compound & symmetry & system & theory & remark & result \\
\hline
Zr$_3$Si$_3$N$_8$ & R3 & +1.6% uniaxial strain along [0001] & SevenNet-l3i5 (machine-learned potential) & - & strain energy E$_s$ 2.761 meV/atom; σ (uniaxial, tension positive) 4.603 GPa \\
CoMnVSc & P4mm & - & GGA-PBE & doubtful & density of states within about 0.2 eV of the Fermi energy 0.433 states/eV per atom \\
RuZrC & P$\bar{6}$2m & +2.4% biaxial strain in the (11-20) plane & GGA-PBE & doubtful & strain energy E$_s$ 19.68 meV/atom \\
MnCdTe2 & R3m & at 0.5 GPa & DFT-LDA & not the ground state & largest local magnetic moment (spin contribution) 4.724 μ_B \\
NbScSr$_2$O$_6$ & Amm2 & +3% biaxial strain in the (010) plane & GGA-PBEsol & - & atomic volume 14 Å³/atom \\
Zn$_3$HgS$_3$Se & P3m1 & - & PBE0@PBE & - & calculated minimum direct energy gap 2.505 eV \\
Ni$_3$Pd$_2$PtRu$_2$ & Pmm2 & on the lattice of Fe2PtPd2Ni3 & GGA-PBEsol & - & calculated E$_{gap}$ 0.0 eV \\
In$_7$P$_5$As$_2$ & R3m & -2.4% uniaxial strain along [0001] & MACE-MPA-0 (machine-learned potential) & - & strain energy E$_s$ 4.659 meV/atom; σ (uniaxial, tension positive) -2.255 GPa \\